Computed values

At the r2SCAN+rVV10 level, AmSe<sub>2</sub>Br<sub>2</sub> [C2/m, No. 12] shows a states at Fermi level with spin-orbit coupling of 0.73 per eV per atom.
According to r²SCAN, WPa<sub>3</sub>N<sub>7</sub> [C222<sub>1</sub>, No. 20] has an electrons per atom (filled shells, N 2p) of 3.8 and a band centre from the valence band top (filled shells, N 2p) of -2.55 eV.